First-principles data

With PET-OMat-S (machine-learned potential), we obtain for W8AlB3 (space group P422, #89) a Debye temperature derived from elastic moduli of 406.3 K.
Calculations on CsPtH2 (space group Cmcm, #63) with PBEsol (remark: without LO-TO splitting) yield a highest optical phonon frequency at Γ of 1649 cm^-1.
With PBEsol, we obtain for Ba3Sr3SSe3Te2 (space group Cm, #8) a bulk elastic modulus of 40 GPa.
With r2SCAN, we obtain for Ag2CdSiTe4 (space group I-42m, #121) an atomic volume of 31.6 Å³ per atom.
With PBEsol, we obtain for CoIr3Sb4S4 (space group R3, #146) a C13 of 96.36 GPa, a C33 of 259.1 GPa, a C44 of 105.8 GPa, a Poisson's ratio (Voigt–Reuss–Hill average) of 0.245, a longitudinal sound velocity v_l (polycrystalline) of 5.312 km s⁻¹ and a transverse elastic wave velocity in the polycrystal of 3.086 km s⁻¹.
Calculations on Ba3Sb2S4Te2 (space group R-3m, #166) with r2SCAN+rVV10 yield a harmonic mean of the directional hole effective masses of 1.716 m₀.
With PET-OMat-S (machine-learned potential), we obtain for Y2ZrAl6 (space group P6/mmm, #191) a wavenumber of the lowest-lying optical phonon at the Brillouin zone centre (negative if imaginary) of 120.4 cm^-1.
With HSE06, we obtain for MgCd2As2 (space group P-3m1, #164) a computed E_g^dir of 0.591 eV.
With HSE06, we obtain for AuSn (space group P6/mmm, #191) (keeping the CuSn lattice) a computed band-gap energy of 0.00 eV. Experimentally, unstrained AuSn (B8_1, P63/mmc) has a band gap of 0 eV (a metal, no gap).
With PBEsol, we obtain for Pt3Te2 (space group R32, #155) a bulk elastic modulus of 123 GPa.
Calculations on CaCd5 (space group P6/mmm, #191) with HSE06 yield a D(E) averaged from about 0.2 eV below to about 0.2 eV above E_F of 0.386 states/eV per atom.
Calculations on ordered Sr0.5Ca1.5Ga (space group P4mm, #99) with r2SCAN yield a calculated density of 3.023 g/cm3, an average nearest-neighbor distance ⟨d_NN⟩ of 3.179 Å, an a of 3.762 Å, a c-axis length of 13.48 Å and a Ga-site bond length averaged over the 8 nearest neighbours of 3.204 Å.
Calculations on VBiO5 (space group C2/c, #15) ((001) in-plane biaxial strain of -0.75%) with r2SCAN yield a total energy per atom referenced to zero strain of 0.466 meV/atom and an average of the two in-plane principal stresses (tension taken as positive) of -0.633 GPa.
With HSE06, we obtain for Al4NP2As (space group Pm, #6) (keeping the Ga4NP2As lattice) a computed band-gap energy of 0.48 eV.
With WC, we obtain for Ru7Al (space group P-6m2) a D(E) averaged from about 0.2 eV below to about 0.2 eV above E_F of 0.779 states/eV per atom.
With r2SCAN, we obtain for Ge3Si11 (space group R3m, #160) an atomic volume of 20.6 Å³ per atom.